Calculated properties

RPA, on RPBE's structures predicts that the (100) facet of AgHgPd2 (Amm2) (sites: 1) has an adsorption energy of O in the RPA of 1.38 eV, an adsorption energy of OH in the RPA of 0.55 eV and an adsorption energy of O less that of OH in the RPA of 0.83 eV.

RPA, on RPBE's structures gives the (0001) facet of BiPd3SbTe2 (P3m1) (sites: 1) an adsorption energy of O in the RPA of 1.27 eV, an adsorption energy of OH in the RPA of 0.57 eV and an adsorption energy of O less that of OH in the RPA of 0.70 eV.

RPA, on RPBE's structures gives the (0001) facet of Pt3Te2 (R32) an adsorption energy of O in the RPA of 1.05 eV.

RPA, on RPBE's structures gives the (001) facet of AgCuNb (Cmme) (sites: 1) an adsorption energy of O in the RPA of 2.10 eV.

RPA, on RPBE's structures gives the (0001) surface of Ta12TlGe3C6Se6 (P-62m) (sites: 1) an adsorption energy of O in the RPA of 2.09 eV.

RPA, on RPBE's structures gives the (001) facet of AgInSe4Zn2 (I-42m) (sites: 1) an adsorption energy of O in the RPA of 2.19 eV, an adsorption energy of S in the RPA of 0.77 eV and an adsorption energy of O less that of S in the RPA of 1.42 eV.

RPA, on RPBE's structures predicts that the (101) facet of L10 NiPt (P4/mmm) (sites: 1) has an adsorption energy of O in the RPA of 0.61 eV.

RPA, on RPBE's structures predicts that the (11-20) facet of AlGa2Pt2 (P-3m1) (sites: 1) has an adsorption energy of O in the RPA of -0.43 eV, an adsorption energy of CO in the RPA of -0.68 eV and an adsorption energy of O less that of CO in the RPA of 0.25 eV.